Calculated properties

Calculations on the (101) surface of MoNi (P4/nmm) (10.9 Å film) with EAM (force field) yield a surface energy of 2.1 J/m2.
Calculations on the (11-20) surface of InGaNAs (P3m1) (7.4 Å film) with PET-OMat-S (machine-learned potential) yield a surface energy of -0.1 J/m2.